DFT results

scalar-relativistic ωB97M-V run on neutral Ru atom interacting with a neutral I atom in vacuum, lowest electronic state found, relative to the separate atoms (remark: not checked against measurements) finished: two-body interaction energy at 1.4 Å separation = 48.13 eV, two-body interaction energy at 1.5 Å separation = 30.57 eV, two-body interaction energy at 1.6 Å separation = 18.93 eV, two-body interaction energy at 1.8 Å separation = 5.905 eV, two-body interaction energy at 2 Å separation = 0.255 eV, two-body interaction energy at 2.2 Å separation = -2.075 eV
r²SCAN ΔSCF on r²SCAN+rVV10 geometries run on bare m-HfO2(001) surface, surface Hf atom (bonded to 6 O; 0.8 Å below the adsorbate-free surface's top heavy atom) beside reacted HF (split into F (on Hf) and H (on O)), coverage 0.95 per nm² (remark: its lab check passed, but had no case like this; the surface is metastable, as it has a lower form; its calibration, in a metal, may not carry over; other products may be lower; less sure for a transition metal in a compound) finished: hafnium 4f7/2 ionisation energy referred to the adsorbate-free surface's vacuum level after calibration against a single measured line = 22.20 eV
PBE0-D3(BJ)/SMD//B3LYP-D4 with no outer waters run on [Ru(H2O)6]²⁺(aq) + C6H5N3(aq) ⇌ [Ru(C6H5N3)(H2O)5]²⁺(aq) + H2O, ligand, in any protonation state: benzotriazole (remark: the same calculation in ωB97M-V/SMD missed its lab check; the method's mean absolute error on like measurements is 8.8 log units) finished: common logarithm of the equilibrium binding constant at 25 °C = 9.8
r2SCAN run on an extra Mg atom in hydrogenated amorphous silicon carbide (SiC:H) with 42% H, charge 0, mean over cells (remark: the glass is a bond-switching model) finished: total magnetic moment at the transition state of migration = 0 μB, closest-atom distance from Mg in the transition-state configuration for migration = 1.88 angstrom, strain energy of the glass at the transition state of migration = 2.74 eV
HSE06 run on wz-GaN:Mg,Si with 12.5% Mg and 12.5% Si as percentages of all cation sites, stress-free, one quasi-random Ga36Mg6Si6N48 cell (remark: this method missed its lab check) finished: calculated energy gap (counting any defect levels) = 2.96 eV
r²SCAN on r²SCAN+rVV10 geometries run on pristine Mo(110), C atom (bonded to 3 F and C; C-F 1.34 to 1.36 Å, C-C 1.51 Å) of intact adsorbed hexafluoroacetylacetone (enol), coverage 0.89 per nm² finished: Bader charge on C in the ground state = 1.80 e, Bader charge on C in the core-hole state, including the charge of the hole = 0.81 e, ΔN_Bader of the adsorbate (core-hole state minus ground state, overestimates charge transfer) = 0.65
ωB97X-D3(BJ) run on gaseous TeCl(NEtMe)⁺, doublet, cation of: chloro(ethylmethylamido)tellurium (remark: the ion is at best metastable) finished: ZPVE = 3.049 eV
rev-vdW-DF2 run on Si(100)-(2×1)-H phase with all dimers doubly occupied as H–Si–Si–H, band of the bend of SiH bonded to three Si (8 modes per cell) at the reacting site before the step Si-H* + SiCl4 → Si-SiCl3* + HCl, 1.2 nm² cell finished: intensity-weighted harmonic frequency ΣI_iω_i/ΣI_i = 590 cm⁻¹
r²SCAN+rVV10 run on Se-site Te in free-standing InSe single layer finished: stable charge state at midgap Fermi level = 0.00 e
r²SCAN+rVV10//PBE0-D3(BJ) run on gas-phase reaction Ta(CH3)3Cl2 → Ta(CH3)2Cl2 + CH3 (remark: not checked against measurements) finished: heat of reaction, ΔH, at 298 K = 238.7 kJ mol⁻¹
r2SCAN run on amorphous mixed oxide of indium, gallium and zinc in the atomic proportions 2:1:2, O atom (bonded to 3 In; 2.99 Å from the defect) at interstitial H (charge -1; as H on metal; nearest metals Zn at 1.7 Å, In at 1.8 Å, In at 2.4 Å, In at 3.1 Å and Zn at 3.6 Å) (remark: such values missed their lab check; a learned potential made the glass; usually not the lowest form at this charge) finished: electric quadrupole coupling constant C_Q of the O-17 nucleus = 5.26 MHz, ηQ = 0.19
DD-r²SCAN run on α-Al2O3, selenium substitutional on oxygen, net spin 0 μB at charge +4 and 1 μB at charge +3 (remark: it has rearranged away from the named sites; one charge is never the lowest (negative U); an unsure charge correction) finished: generalised configuration coordinate offset ΔQ between the +4 and +3 charge states = 3.13 amu^½ Å, maximum displacement of any atom between the q = +4 and q = +3 geometries = 0.30 angstrom
r2SCAN run on W (Im-3m), Hf on W's site at the coherent twin boundary on (112) (remark: not checked against measurements) finished: ΔE_seg (site adjacent to the fault plane, nearest position, negative = segregation favored) = -0.094 eV
PBE0-D3(BJ)/SMD//B3LYP-D4 run on aqueous reaction H2O + [Si(OH)3(OAl(OH)3)]⁻ → Si(OH)4 + [Al(OH)4]⁻, undissociated molecules at 1 mol/L in pure water, no explicit solvent (remark: checked against only a few measurements) finished: ΔG_rxn at 25 °C = 25.4 kJ mol⁻¹
HSE06 ΔSCF on r²SCAN+rVV10 geometries run on bare monoclinic ZrO2(-111), Cl atom (bonded to Zr of the surface) of reacted HCl (split into Cl (on Zr) and H (on O)), coverage 0.75 per nm² (remark: its lab check passed, but had no case like this; other products may be lower) finished: chlorine 2p3/2 ionisation energy referred to the adsorbate-free surface's vacuum level after calibration against a single measured line = 203.26 eV
PBEsol run on Mn at the Σ11 (113)[1-10] symmetric tilt grain boundary in fcc Ir, one solute atom per 0.86 nm² (remark: only its sign in r2SCAN was checked against measurements) finished: change in ideal work of separation per segregant atom, Rice-Wang thermodynamic model, segregant at its most favourable site on either fracture surface (negative if embrittling) = -0.09 eV
PBEsol on r²SCAN geometries run on Pt atom occupying an Ta site in amorphous TaN, mean over sites (remark: not checked against measurements; a learned potential made the glass) finished: substitutional defect formation energy (bulk Pt and bulk Ta reservoirs) = 2.97 eV
HSE06 (partly with r²SCAN force constants) + T-matrix and Boltzmann transport run on B4 ZnO, indium substitutional on zinc, charge +1, no free-carrier scattering, 1e20 defects/cm³, averaged over directions (remark: the same calculation in r2SCAN missed its lab check on dopants that give free carriers; the defect's scattering is probably a little low) finished: phonon thermal conductivity at 300 K with defect-induced force-constant changes but no mass difference = 49.1 W m⁻¹ K⁻¹
scalar-relativistic r²SCAN run on neutral Be atom interacting with a neutral Os atom in vacuum, lowest electronic state found, classical scattering by the repulsive part of the potential, Be striking Os at rest, by laboratory energy (remark: not checked against measurements) finished: elastic stopping cross section at 105 eV = 21.2 eV Å², elastic stopping cross section at 314 eV = 36.2 eV Å², elastic stopping cross section at 1047 eV = 56.9 eV Å², elastic stopping cross section at 3142 eV = 75.7 eV Å²
PBEsol on r²SCAN geometries run on ordered Si0.5Ge0.5 (F-43m), recoiling Ge atom, bonded to 4 Si, 144-atom cell at 0 K, kicked along [-0.2 -1 -0.57], 29° from pointing at a bonded neighbour, on a line that passes 1.2 Å from the Si atom 2.1 Å ahead, one trajectory after a recoil of 22.6 eV (remark: not checked against measurements) finished: max. PE over trajectory frames (perfect lattice taken as zero) = 16.45 eV
ωB97M-V//ωB97X-D3(BJ) run on e + W(OH) → W+ + OH- + e (ion-pair production, gas phase) (remark: not checked against measurements; a ground state's spin is unsure) finished: thermochemical reaction threshold ΔE(0 K) = 10.52 eV
ωB97M-V/SMD//B3LYP-D4 run on second intermediate in the aqueous cleavage of the Ta-O bond of TaO(OH)2-OTaO(OH)2 (a cluster model of Ta2O5) by acetic acid, 3 further explicit waters, etchant at 1 mol/L, a path on which the metal first binds the new group; at this point: with the bond whole and a new group other than water on the metal finished: Ta–O(leaving group) Wiberg bond index = 0.41, intrinsic atomic orbital (IAO) charge on the Ta center = 1.99 e, net atomic charge of the leaving O from IAO population analysis = -0.81 e
transition-state theory on optB88-vdW//r²SCAN+rVV10 run on amorphous TiO2 surface bearing 4.1 OH groups per nm², reaction [C5H7O2]* + HfCl4 → Cl* + [C5H7O2]HfCl3* at a full inhibitor layer of acetylacetone (enol) (bound by Hacac + OH* → C5H7O2* + H2O; 2.0 per nm²), less one molecule per cell,, 1.46 nm² cell, gas at 10 Pa (remark: not checked against measurements; from a constrained structure, not a true saddle; one patch of a glass that a learned potential made; the product can fall back, so it assumes a further step that takes 1 s; with estimated vibrations) finished: log10(r_net / s⁻¹) per site at 150 °C, competing reactions neglected = -5.3, log10(r_net / s⁻¹) per site at 250 °C, competing reactions neglected = -4.3, log10(r_net / s⁻¹) per site at 350 °C, competing reactions neglected = -4.3
PBE0-D3(BJ) run on the gas-phase reaction W(NH2)5 → W(NH2)4 + NH2 finished: W-N bond length to the leaving ligand in the reactant = 1.983 angstrom, sum of Wiberg-Mayer bond orders to the leaving ligand = 0.93, k_rel (relaxed force constant) of the bond undergoing dissociation = 326 N/m, sum of Bader atomic charges over the leaving ligand in the reactant = -0.52 e, De (frozen fragment geometries) = 431 kJ mol⁻¹